At the rSCAN level, the point defect Mo(W) (next to 2 Ge and 8 Si) in ordered WGe0.75Si1.25 in No. 38 (25% Mo) shows a density of states within about 0.4 eV of the Fermi level of 0.130 states/eV per atom.

At the PW91 level, a (11-20)-oriented ordered PbS0.2Se0.4Te0.4 surface in No. 160 (6.6 Å film) shows an electron affinity of 3.90 eV.